tetragonal NbP (space group I4₁md), neutral phosphorus vacancy, 36-atom cell, Nb-rich growth conditions / RPBE (remark: doubtful: it includes the strain energy of another functional's geometry) / defect formation enthalpy ΔH_f: 1.82 eV
MoVS4 (space group P-6m2), neutral S vacancy (next to 3 Mo), 24-atom cell, from the pure elements / MACE-MPA-0 (machine-learned potential) (remark: doubtful: it includes the strain energy of another functional's geometry) / defect formation enthalpy ΔH_f: 2.11 eV
Ga3Sb2As (space group Imm2), neutral F interstitial, 30-atom cell, from the pure elements / r2SCAN+SOC (remark: doubtful: it includes the strain energy of another functional's geometry) / defect formation enthalpy ΔH_f: -2.04 eV
monoclinic GaP (space group C2/m), neutral gallium interstitial, Ga-rich chemical potentials, 36 atoms per supercell, biaxial ε_∥ = -1% in (112̄0) / DFT (r2SCAN) (remark: doubtful: it includes the strain energy of another functional's geometry) / defect formation enthalpy ΔH_f: 3.50 eV
orthorhombic Re₂RuPtSi₂ (space group Pmn2₁), neutral platinum vacancy, pure-element reservoirs, 24-atom supercell / vdW-DF2 (remark: doubtful: it includes the strain energy of another functional's geometry) / defect formation enthalpy ΔH_f: -0.66 eV
LiNbO2 (space group P63/mmc), neutral Nb vacancy, 32-atom cell, from the pure elements / DFT-PBE (remark: doubtful: it includes the strain energy of another functional's geometry) / defect formation enthalpy ΔH_f: 3.58 eV
monoclinic GeSiN₂O (space group Cm), neutral antisite silicon on the germanium sublattice, pure-element reservoirs, 30-atom supercell / revPBE+D3(BJ) (remark: doubtful: it includes the strain energy of another functional's geometry) / defect formation enthalpy ΔH_f: -2.65 eV
trigonal SnSi₃ (space group P3m1), neutral antisite silicon on the tin sublattice, 36-atom cell, Sn-rich growth conditions / DFT (LDA) (remark: doubtful: it includes the strain energy of another functional's geometry) / defect formation enthalpy ΔH_f: -0.42 eV